compound & space group & functional & result \\
\hline
SrCaAg3 & Cmcm & r2SCAN meta-GGA & average Bader charge of Sr 1.40 e; average Bader charge of Ca 1.35 e; average Bader charge of Ag -0.92 e \\
Y3Pt2ZnIn3 & P-62m & r2SCAN meta-GGA & average Bader charge of Y 1.71 e; average Bader charge of Pt -1.88 e; average Bader charge of Zn -0.63 e; average Bader charge of In -0.25 e \\
orthorhombic Au2 Cu3 Mn1 & Fddd, #70 & r2SCAN meta-GGA & average Bader charge of Mn 0.95 e; average Bader charge of Cu 0.14 e; average Bader charge of Au -0.68 e \\
triclinic Hf3 Ir1 O12 Sr4 & P-1, #2 & r2SCAN meta-GGA & average Bader charge of Sr 1.62 e; average Bader charge of Hf 2.67 e; average Bader charge of Ir 1.79 e; average Bader charge of O -1.36 e \\
hexagonal Al2 Au4 Mg1 & P6_3/mmc, #194 & r2SCAN meta-GGA & average Bader charge of Mg 1.64 e; average Bader charge of Au -1.35 e; average Bader charge of Al 1.88 e \\
hexagonal Ba4 Ga5 Zn3 & P-6m2, #187 & r2SCAN meta-GGA & average Bader charge of Ba 1.21 e; average Bader charge of Zn -0.46 e; average Bader charge of Ga -0.69 e \\
orthorhombic Cs1 K2 O2 Pd1 & Pnnm, #58 & r2SCAN+rVV10 & average Bader charge of Cs 0.78 e; average Bader charge of K 0.79 e; average Bader charge of Pd 0.05 e; average Bader charge of O -1.20 e \\
orthorhombic Au4 Mg4 Sc3 & Immm, #71 & r2SCAN meta-GGA & average Bader charge of Sc 1.58 e; average Bader charge of Mg 1.46 e; average Bader charge of Au -2.65 e \\
orthorhombic Pt14 Rh1 Sb1 & Cmmm, #65 & r2SCAN meta-GGA & average Bader charge of Rh 0.10 e; average Bader charge of Pt -0.08 e; average Bader charge of Sb 1.04 e \\
orthorhombic Al1 O4 V1 & C222_1, #20 & r2SCAN meta-GGA & average Bader charge of Al 2.59 e; average Bader charge of V 2.37 e; average Bader charge of O -1.24 e \\
Cs2Au2Cd3 & C2/m & r2SCAN meta-GGA & average Bader charge of Cs 0.68 e; average Bader charge of Au -0.81 e; average Bader charge of Cd 0.09 e \\
orthorhombic Cs1 F5 Tc1 & Pmc2_1, #26 & r2SCAN meta-GGA & average Bader charge of Cs 0.96 e; average Bader charge of Tc 2.40 e; average Bader charge of F -0.67 e \\